Computed values

| formula | space group | case | theory | remark | mean electron effective mass [m_e] | lab value |
|---|---|---|---|---|---|---|
| ordered AlP0.75As0.25 | #160 | - | PBE+D3(BJ) | - | 0.33 | - |
| cadmium sulfide CdS | #186 | at 3 GPa | DFT-PBE | - | 0.13 | CdS (wurtzite, zincblende) at ambient pressure: electron mass = 0.21 m_e (300 K) |
| ordered Ga0.6Al0.4N | #119 | +1.5% uniaxial strain along [001], other dimensions held | DFT-PBE | - | 0.20 | - |
| tin strontium titanium oxide SnSrTi2O6 | #99 | - | PBE+U | doubtful | 0.80 | - |
| MgCd2SeTe2 | P3m1 | - | revPBE+D3 | - | 0.10 | - |
| barium oxide BaO | #129 | - | DFT (LDA) | - | 0.71 | BaO (phase not stated): electron mass = 0.86 m_e (500 to 700 K, polaron, Hall mobility) |
| Ga2B2N3As | #25 | at 2 GPa | DFT (LDA) | - | 0.34 | - |
| AlIn5P3As3 | #156 | - | PBE+D3(BJ) | - | 0.03 | - |
| cesium niobium oxide CsNbO3 | #38 | - | rSCAN | - | 1.43 | - |
| zircon-type VLuO4 | #141 | +4.5% uniaxial strain along [001], other dimensions held | DFT-r2SCAN | - | 1.22 | - |
| zirconium tin oxide Zr2Sn3O10 | #65 | - | DFT-PBE | - | 0.38 | - |
| Ge4S2SeTe | Pm | - | DFT-r2SCAN | - | 0.32 | - |
| indium aluminum oxide InAlO3 | #146 | - | DFT-PBEsol | - | 0.28 | - |
| copper lead oxide Cu2PbO2 | #15 | -0.75% biaxial strain in the (010) plane | DFT-PBE | - | 0.43 | - |
| Ba2In2O5 | Ima2 | -0.75% uniaxial strain along [100] | DFT-PBEsol | - | 0.25 | - |
| ordered Sn0.25Si0.75C | #38 | +1.6% uniaxial strain along [100] | DFT-PBE | - | 0.30 | - |